Computed values

Calculations on Au₃Al₂ (space group Pnma) with BLYP (remark: doubtful) yield an average DOS within approximately ±0.4 eV of the Fermi level of 0.230 states/eV per atom.
With DFT (PBEsol), we obtain for Zn at the Co position in RuFeCoGa (space group F4̄3m) (Zn doping level: 25%) an average DOS within approximately ±0.4 eV of the Fermi level of 0.583 states/eV per atom, a DOS spin polarization near E_F of -13.86 %, a net spin magnetization integrated over the cell of 16.78 μ_B and a maximum local spin moment of 2.781 μ_B.